{"formula": "MoSTe/PdSe2 vdW heterojunction", "xc": "r2SCAN+rVV10 with HSE06 band edges", "CBO (MoSTe relative to PdSe2) [eV]": 0.349}
{"formula": "SnS/CdPSe3 vdW heterojunction", "xc": "r2SCAN+rVV10 with HSE06 band edges", "CBO (SnS relative to CdPSe3) [eV]": 0.869}
{"formula": "In2Se3-tet on ZrSeS", "xc": "r2SCAN+rVV10 with HSE06 band edges", "CBO (In2Se3-tet relative to ZrSeS) [eV]": 0.809}
{"formula": "In2Se3-oct on PtTe2", "xc": "r2SCAN+rVV10 with HSE06 band edges", "remark": "unreliable, as it has next to no gap", "CBO (In2Se3-oct relative to PtTe2) [eV]": -1.099}
{"formula": "PtSeS/WTe2 vdW heterojunction", "xc": "r2SCAN+rVV10 with HSE06 band edges", "remark": "unreliable, as it has next to no gap", "CBO (PtSeS relative to WTe2) [eV]": -0.815}
{"formula": "In2Se3-tet/MoSeTe vdW heterojunction", "xc": "r2SCAN+rVV10 with HSE06 band edges", "CBO (In2Se3-tet relative to MoSeTe) [eV]": -0.562}
{"formula": "ZrSe3 on Cu2WS4", "xc": "r2SCAN+rVV10 with HSE06 band edges", "CBO (ZrSe3 relative to Cu2WS4) [eV]": -0.737}
{"formula": "ZrS3/PtTeSe vdW heterojunction", "xc": "r2SCAN+rVV10 with HSE06 band edges", "CBO (ZrS3 relative to PtTeSe) [eV]": -0.112}